DFT results

Task: estimate the r2SCAN result for Ba2Mg6SiGe2 (Amm2).
Answer: calculated density 3.432 g/cm^3, avg. NN distance r_NN 2.879 Å, unit cell dimension a 4.617 Å, b-axis length 14.69 Å, unit-cell edge length c 8.474 Å and average distance from Ge to its 5 nearest neighbors 2.798 Å

Q: What does PBEsol give for MnFe2C (P21/c)?
A: The calculated density is 8.527 g/cm^3, the avg. NN distance r_NN is 1.941 Å, the unit cell dimension a is 4.350 Å, the b-axis length is 4.875 Å, the unit-cell edge length c is 7.805 Å and the cell angle beta (conventional cell) is 122.8 degrees.

Task: estimate the r2SCAN result for FeCu2Co2Pt4 (Cm).
Answer: calculated density 14.89 g/cm^3, avg. NN distance r_NN 2.595 Å, unit cell dimension a 8.332 Å, b-axis length 3.794 Å, unit-cell edge length c 7.977 Å and cell angle beta (conventional cell) 107.0 degrees

Q: What does r2SCAN give for Ca4Ga8Sn3Ge (I4/mmm)?
A: The calculated density is 5.436 g/cm^3, the avg. NN distance r_NN is 2.982 Å, the unit cell dimension a is 8.976 Å, the unit-cell edge length c is 8.697 Å, the average distance from Sn to its 12 nearest neighbors is 3.185 Å and the average distance from Ge to its 12 nearest neighbors is 3.016 Å.

Task: estimate the PBEsol result for LaPt3Au (Imm2).
Answer: calculated density 15.93 g/cm^3, avg. NN distance r_NN 2.654 Å, unit cell dimension a 4.630 Å, b-axis length 6.317 Å, unit-cell edge length c 6.566 Å and average distance from Au to its 9 nearest neighbors 2.892 Å

Task: estimate the r2SCAN result for Cd2Cu3Si (P63/mmc).
Answer: calculated density 8.402 g/cm^3, avg. NN distance r_NN 2.584 Å, unit cell dimension a 5.084 Å, unit-cell edge length c 7.834 Å and average distance from Cd to its 16 nearest neighbors 2.957 Å

Task: estimate the r2SCAN result for Ba2LaRuS2O4 (I4/mmm) (remark: not the ground state).
Answer: calculated density 5.461 g/cm^3, avg. NN distance r_NN 2.314 Å, unit cell dimension a 6.155 Å, unit-cell edge length c 10.32 Å, average nearest-neighbor distance for oxygen atoms 1.959 Å and average nearest-neighbor distance for sulfur atoms 2.393 Å

Q: What does r2SCAN give for Co3CuSn6 (P3m1)?
A: The calculated density is 8.407 g/cm^3, the avg. NN distance r_NN is 2.569 Å, the unit cell dimension a is 4.146 Å, the unit-cell edge length c is 12.64 Å, the average distance from Cu to its 8 nearest neighbors is 2.737 Å and the average distance from Co to its 8 nearest neighbors is 2.623 Å.

Task: estimate the r2SCAN result for Y2Ag (P-62m).
Answer: calculated density 5.740 g/cm^3, avg. NN distance r_NN 2.931 Å, unit cell dimension a 7.574 Å, unit-cell edge length c 4.991 Å and average distance from Y to its 4 nearest neighbors 3.162 Å

Q: What does r2SCAN give for Ti2Ag3AuGa2 (P4mm)?
A: The calculated density is 9.271 g/cm^3, the avg. NN distance r_NN is 2.801 Å, the unit cell dimension a is 4.211 Å, the unit-cell edge length c is 7.633 Å, the average distance from Au to its 12 nearest neighbors is 2.879 Å and the average distance from Ag to its 12 nearest neighbors is 2.890 Å.

Q: What does r2SCAN give for Cu8AgPd5In6Sn4 (Pm)?
A: The calculated density is 8.437 g/cm^3, the avg. NN distance r_NN is 2.557 Å, the unit cell dimension a is 7.549 Å, the b-axis length is 4.372 Å, the unit-cell edge length c is 14.02 Å and the cell angle beta (conventional cell) is 100.5 degrees.

Task: estimate the rev-vdW-DF2 result for Nb6SnWS16 (Pm).
Answer: calculated density 4.832 g/cm^3, avg. NN distance r_NN 2.472 Å, unit cell dimension a 5.879 Å, b-axis length 3.334 Å, unit-cell edge length c 24.15 Å and cell angle beta (conventional cell) 94.62 degrees